DFT results

Compound & Symmetry & System & Theory & Remark & Result \\
\hline
Si(111) surface with each topmost Si atom capped by one OH & - & O atom (in ClMoO2; bonded to Mo; accepting an H bond from O; one of 2 alike) of the adsorbed product of the step O-H* + MoO2Cl2 → O-MoO2Cl* + HCl, θ = 0.87 nm⁻² & PBEsol ΔSCF on r2SCAN+rVV10 geometries & not checked against measurements; an idealized termination; the product may have lower forms; less sure, as electrons probably drifted into a level that the hole pulls down & O 1s core-electron binding energy shift (ΔCEBE) relative to O bound to Mo in an isolated MoO2Cl2 molecule -2.99 eV \\
α-Ga2O3 & R-3c & interstitial Li & DFT-HSE06 & a lower state may be missing; this method missed its lab check & highest thermodynamically stable charge state 1 e; lowest thermodynamically stable charge state 0.00 e \\
methyl-terminated OSG (SiCOH) with Me/Si ≈ 0.33 (Si30C10O55H30 cell) & - & one Cl2 molecule & transition-state theory on PBE0-D3(BJ) on r2SCAN+rVV10 geometries & not checked against measurements; the glass is a bond-switching model; may hold only below about 10^4 Pa; uncertain by an order of magnitude or more; a real film may be far more permeable; in some cells a lower path may be missing, or the top is approximate, as no saddle converged & common logarithm of the infinite-dilution permeability in mol m⁻¹ s⁻¹ Pa⁻¹ at T = 25 °C (median of 5 supercells) -24.6 \\
the reaction Rh(EtCp)(CO)2(g) + 5/4 O2(g) → Rh(s) + cyclo[C(CHCH3)CHCHCHCH](g) + 2 CO2(g) + 1/2 H2O(g) & - & - & CCSD(T) with measured sublimation enthalpies & - & ΔrH(298 K) -5.23 eV \\
gas-phase ion-pair formation e⁻ + MoOCl(NMe2) → MoCl(NMe2)⁺ + O⁻ + e⁻ & - & - & CCSD(T)//ωB97X-D3(BJ) & not checked against measurements; some of this molecule's thresholds have a large triples correction; a ground state's spin is unsure & thermochemical threshold Eth(0 K) 12.11 eV \\
substrate-free ultrathin film of anatase-type TiO2 (parent space group I41/amd, (112) orientation, 6 cation layers) & - & 1 added O (peroxo) per side per 29 Å² cell & r2SCAN+rVV10 & not checked against measurements; these methods wrongly put other TiO2 phases below rutile & total energy referenced to the bulk P42/mnm rutile phase and isolated O2 molecules (T = 0 K) 404.6 meV per cation; bulk energy of the corresponding polymorph with respect to rutile (P42/mnm) -4.3 meV per cation \\
pseudomorphic V/W(110) & - & 2-layer film & r2SCAN+rVV10 & - & surface work function 3.70 eV; minimum first-layer–substrate W distance 2.66 Å; q_Bader per atom (first layer) 0.37 e; magnitude of the topmost atomic layer's Hirshfeld magnetic moment per atom (spin only) 1.92 μ_B; surface d-band center vs. EF, top layer 0.67 eV \\
wurtzite AlN with Mg on 16.7% of the cation sites and Zr on 16.7% of the cation sites & - & (0001) film at +3% biaxial strain, one quasi-random Al32Mg8Zr8N48 cell, single domain & DFT-r2SCAN & not checked against measurements & stress-form piezoelectric constant (e33) 3.31 C m⁻²; stress-form piezoelectric constant (e31) -0.55 C m⁻²; stress-form piezoelectric constant (e15) -0.09 C m⁻²; thin-film piezoelectric stress constant e31,f (clamped) -2.92 C m⁻² \\